Ag3AlGa2S6 (space group P31c, no. 159), +0.8% uniaxial strain parallel to [11-20] by r2SCAN meta-GGA (remark: doubtful) → hole mass (harmonic mean over directions) 0.619 m_e
Sn2ZnSSe2 (space group Cmc21, no. 36) by HSE06 hybrid DFT → calculated smallest direct gap 1.992 eV